Calculated properties

tetragonal RbCl2F (No. 123), uniaxial ε_[100] = +1%, ε⊥ = 0; HSE06 hybrid DFT; calculated smallest direct gap 4.216 eV; E_strain 0.241 meV/atom; σ (uniaxial, tension positive) 0.278 GPa
monoclinic CsScSe2 (No. 15); HSEsol; calculated smallest direct gap 3.031 eV
orthorhombic TiSi3C4 (No. 25); GFN1-xTB (tight binding); calculated smallest direct gap 1.095 eV
AlB2As3 (I-4m2), at 7.5 GPa; AM05; calculated smallest direct gap 0.770 eV
triclinic TlPS2TeSe (No. 1); PBEsol+D3(BJ); calculated smallest direct gap 0.757 eV
tetragonal Ca3Ga2O6 (No. 139); AM05; calculated smallest direct gap 2.576 eV
rhombohedral NaAsF6 (No. 148); r2SCAN meta-GGA; calculated smallest direct gap 6.564 eV
Sr3ZnO4 (I-42m); DD-RSH-CAM; calculated smallest direct gap 5.210 eV